| crystal | space group | case | method | remark | distance from the Ag atom to its nearest neighbour, C (charge +2) [Å] |
|---|---|---|---|---|---|
| 3C-SiC | F-43m | interstitial Ag | HSE06 | this charge state isn't settled | 1.98 |